r2SCAN meta-GGA run on La2O(0001) surface (space group R-3m) (remark: on (0001), next to La) finished: NH3 dissociation barrier relative to the adsorbed molecule at the r2SCAN level = 0.40 eV, TS energy for NH3 bond scission calculated with the r2SCAN meta-GGA = -0.337 eV, energy of dissociatively adsorbed NH3 with adjacent fragments, using the r²SCAN functional = -2.95 eV
r2SCAN+rVV10 run on Zr2Ga3(331) surface (space group Fdd2) finished: surface energy = 1.95 J/m^2
r2SCAN+rVV10 run on ZrAl31Bi16Sb16 (space group C2), (101) surface finished: surface energy = 0.77 J/m^2
r2SCAN meta-GGA run on Gd2(CN2)NI(201) surface (space group Cmmm) finished: E_vac − E_VBM = 4.79 eV
r2SCAN meta-GGA run on BaGeTeO6(0001) surface (space group P-6c2) finished: energy of adsorption of H2O = -1.12 eV
r2SCAN meta-GGA run on Ca2HgZnS4 (space group I-42m) finished: electron density-of-states effective mass = 0.26 m_0, density of states effective mass of holes m_dh = 4.27 m_0, smallest vertical gap to the next band up among states near the conduction band edge = 1.67 eV, electron effective mass in the lightest direction = 0.24 m_0, largest principal value of the conduction-band effective mass tensor = 0.35 m_0, energy separation between the CBM and the opposite-spin conduction band edge = 0.00 eV
r2SCAN meta-GGA run on Ba3ZnAl4 (space group Pmmn) finished: mass density = 3.86 g/cm^3, E_compound − E_competing phases = 18 meV/atom, cohesive energy per atom = 3.02 eV atom⁻¹, electronic DOS g(E_F) = 0.43 per eV per atom
r2SCAN+rVV10 run on CdSiP2 chalcopyrite finished: calculated VBM–CBM gap = 1.54 eV [experimental value: band gap = 2.2 eV (chalcopyrite, 298 K)]
r2SCAN meta-GGA run on Ag8CdAl2(51-1) surface (space group C2/m) finished: r²SCAN adsorption energy of H2O = -0.35 eV, r²SCAN adsorption energy of NH3 = -0.67 eV, r²SCAN relative adsorption energy ΔΔE_ads(H2O − NH3) = 0.312 eV
r2SCAN meta-GGA run on KHf2(AsO4)3 (space group R-3c) finished: E_f = -2.31 eV atom⁻¹
r2SCAN+rVV10 run on Co2Al3 (space group I4/mmm) (remark: the magnetic order is undecided) finished: largest local moment = 0.84 Bohr magnetons, saturation magnetisation μ_0M_s = 0.00 T, spin polarization ratio at the Fermi energy (absolute value) = 0.00 %, E(lowest non-FM order) − E(FM) = -1 meV per magnetic atom
r2SCAN+rVV10 run on SrBi5O9 (space group P1) finished: incompressibility = 56 GPa
the study of a defect (r2SCAN, along one configuration coordinate) run on MgBeSi2P4 (space group I-4), substitutional iridium on the silicon site finished: defect emission linewidth (FWHM) at T = 300 K = 0.25 eV, total Huang-Rhys (HR) factor of the defect centre = 5.0
HSE06 with spin-orbit coupling where it matters, averaged at 300 K, over all directions run on Zn2Sn2Sb3P (space group C2) finished: average effective mass of holes with the HSE06 hybrid functional = 0.20 m_0
r2SCAN meta-GGA run on ScCo (space group Pm-3m) finished: incompressibility = 101 GPa
r2SCAN+rVV10 run on UHf4C5 (space group R-3m) finished: magnetic moment per atom = 0.00 Bohr magnetons per atom